Computed values

| formula | case | method | remark | enthalpy of reaction at 298 K [eV] |
|---|---|---|---|---|
| reaction Pt(CH3)2(cod)(g) + 10 (CH3)2NNH2(g) → Pt(s) + 10 CH3NCH2(g) + 10 HCN(g) + 19 H2(g) | cod: 1,5-cyclooctadiene | ωB97M-V with measured sublimation enthalpies | this method missed its lab check | 13.84 |
| reaction Cu(P(CH3)3)Cp(g) + 25/4 O2(g) → Cu(s) + P(CH3)3(g) + 5 CO2(g) + 5/2 H2O(g) | - | ωB97M(2) with measured sublimation enthalpies | the same calculation in ωB97M-V missed its lab check | -27.31 |
| reaction Ru(Me-amd)2(CO)2(g) + 1/2 O2(g) → Ru(s) + 2 CH3NC(CH3)NCH2(g) + 2 CO(g) + H2O(g) | Me-amd: N,N'-dimethylacetamidinate | ωB97M(2) with measured sublimation enthalpies | the same calculation in ωB97M-V missed its lab check | 1.46 |
| the reaction Mo(C6H6)2(g) + 8/3 SiH3Cl(g) → MoSi2(s) + 2 C6H6(g) + 2/3 SiCl4(g) + 4 H2(g) | - | ωB97M-V with measured sublimation enthalpies and rev-vdW-DF2's formation energy of the solid | this method missed its lab check | -3.99 |
| reaction 1/2 [RhCl(CO)2]2(g) + 1/2 H2O(g) → Rh(s) + 1/2 CO2(g) + 3/2 CO(g) + HCl(g) | - | ωB97M-V with measured sublimation enthalpies | this method missed its lab check | 0.36 |